Simulation summary

1. reaction Co(SiH3)(CO)(g) → Co(CO)(g) + SiH3(g): ωB97M-V//ωB97X-D3(BJ) (remark: not checked against measurements; spin-contaminated) 0 K bond dissociation energy 2.80 eV
2. the gas-phase dissociation TeH(tBu) → TeH + tBu: CCSD(T)//ωB97X-D3(BJ) (remark: not checked against measurements) 0 K bond dissociation energy 2.03 eV
3. gas-phase dissociation ZnEt2(py) → ZnEt(py) + C2H5, py: pyridine: PBE0-D3(BJ)//ωB97X-D3(BJ) (remark: not checked against measurements) 0 K bond dissociation energy 2.53 eV
4. gas-phase dissociation n-C3F7OCH3 → CH3OCF2CFCF3 + F, parent molecule: heptafluoropropyl methyl ether: PBE0-D3(BJ)//ωB97X-D3(BJ) (remark: not checked against measurements) 0 K bond dissociation energy 4.80 eV
5. loss of one Ru atom from Ru(OAc) to give OAc in the gas phase: B2GP-PLYP-D3(BJ)//ωB97X-D3(BJ) (remark: not checked against measurements; an atom's spin-orbit lowering may be too small) 0 K bond dissociation energy 3.61 eV
6. gas-phase dissociation CH2=CMeCOOMe → CH3C(CH2)CO + OCH3, parent molecule: methyl methacrylate: PBE0-D3(BJ)//ωB97X-D3(BJ) (remark: not checked against measurements) 0 K bond dissociation energy 4.04 eV
7. the gas-phase dissociation WOI2 → WI2 + O: CCSD(T)//ωB97X-D3(BJ) (remark: not checked against measurements; some of this molecule's thresholds have a large triples correction) 0 K bond dissociation energy 7.68 eV
8. gas-phase dissociation AlH(OMe) → AlH + OCH3: ωB97M-V//ωB97X-D3(BJ) (remark: not checked against measurements) 0 K bond dissociation energy 3.23 eV
9. gas-phase dissociation SiH2(thf) → SiH(thf) + H, thf: tetrahydrofuran: CCSD(T)//ωB97X-D3(BJ) (remark: not checked against measurements) 0 K bond dissociation energy 3.31 eV
10. the gas-phase dissociation MoCpH(CO)2 → MoH(CO)2 + Cp: r2SCAN-D4//ωB97X-D3(BJ) (remark: not checked against measurements; a ground state's spin is unsure) 0 K bond dissociation energy 4.09 eV
11. the gas-phase dissociation PMe2Ph → PMe2 + Ph: PBE0-D3(BJ)//ωB97X-D3(BJ) (remark: not checked against measurements) 0 K bond dissociation energy 3.46 eV
12. gas-phase dissociation SnH2(vinyl) → SnH(vinyl) + H: ωB97M-V//ωB97X-D3(BJ) (remark: not checked against measurements) 0 K bond dissociation energy 1.93 eV
13. gas-phase dissociation HfCl2(NMe2)2 → HfCl(NMe2)2 + Cl: r2SCAN-D4//ωB97X-D3(BJ) (remark: not checked against measurements) 0 K bond dissociation energy 5.46 eV
14. reaction Sn(GeH3)Cl3(g) → SnCl3(g) + GeH3(g): PBE0-D3(BJ)//ωB97X-D3(BJ) (remark: not checked against measurements) 0 K bond dissociation energy 2.61 eV
15. the gas-phase dissociation HfF4(NHMe2) → HfF4 + HNMe2: ωB97M-V//ωB97X-D3(BJ) (remark: not checked against measurements) 0 K bond dissociation energy 1.22 eV
16. gas-phase dissociation TaF4(OiPr) → TaF3(OiPr) + F: ωB97M-V//ωB97X-D3(BJ) (remark: not checked against measurements) 0 K bond dissociation energy 6.05 eV